crystal, system, method, remark, result
single interstitial Pt atom in a-Ta₃₉Al₁₄N₄₇, "relaxed from the largest voids, site-averaged", PBEsol on r2SCAN geometries, "the same calculation in r2SCAN missed its lab check; a learned potential made the glass; an estimate, as the glass settled further at some sites; other atoms move most in some hops; single hops understate the barrier to diffusion", solution energy at the easiest hop's saddle (against bulk Pt) 2.22 eV
single interstitial Pd atom in a-Ti₃₇Al₂₇C₃₆, "relaxed from the largest voids, site-averaged", r2SCAN, "this method missed its lab check; a learned potential made the glass; an estimate, as the glass settled further at some sites; single hops understate the barrier to diffusion", solution energy at the easiest hop's saddle (against bulk Pd) -0.16 eV